DFT results

When the point defect Al_Sb⁰ (site 4 of 4) in ordered Ga0.25Al0.75Sb (P3m1) (32-atom host supercell) is calculated with DFT-PBEsol, the calculated HOMO-LUMO gap is 0.000 eV.
When Li2CaBr4 (C2/m) is calculated with LAK, the calculated minimum direct band gap is 5.392 eV.
We ran DFT-PBEsol on the point defect V_Sn⁰ (6-fold site) in shandite Co3Sn2S2 (28-atom host supercell) and found that its DOS near EF (about ±0.4 eV) is 0.549 states/eV per atom, its net magnetic moment of the simulation cell (spin only) is 0.000 μB and its maximum atom-resolved spin moment is 0.000 μB.
We ran r2SCAN+rVV10 on a 2D slab of AcPtI and found that its EA is 3.94 eV.